DFT results

Compound; Space group; System; Theory; Remark; Result
arsenic trioxide; C2; isolated sheet, 3-layer; LDA; -; electron effective mass 1.62 mₑ
TiCu2Al; Fm-3m; Au substituting for Al, 1 in 8; GGA-PBEsol; -; ΔE_sub 0.17 eV
WInOBr4; P-1; -; LDA; -; D(E) averaged from about 0.4 eV below to about 0.4 eV above EF 0.546 states/eV per atom
intermetallic UAu2Al2; Cmme; -; GGA-PBEsol; not the ground state; "lattice parameter a 5.996 Å; lattice parameter b 6.066 Å; unit cell dimension c 10.49 Å; theoretical density 11.94 g/cc; mean NN distance 2.642 Å; minimum interatomic distance 2.440 Å"
CdZnS2 (cadmium zinc sulfide); I-42d; -; HSE; -; "lattice parameter a 5.674 Å; unit cell dimension c 11.19 Å; theoretical density 4.461 g/cc; mean NN distance 2.402 Å; minimum interatomic distance 2.355 Å"
intermetallic Co3Pd; Pm-3m; -; GGA-PBEsol; -; bulk modulus 217 GPa
In4SeS7; Cm; -; r2SCAN+D3(BJ); doubtful; hole effective mass (harmonic mean over directions) 0.660 mₑ
PbFe2SnO6 (lead iron tin oxide); Pmn21; (0 1 0) facet, 11.0 Å slab; HSE; not the ground state; max. atomic spin moment ms 4.060 μ_B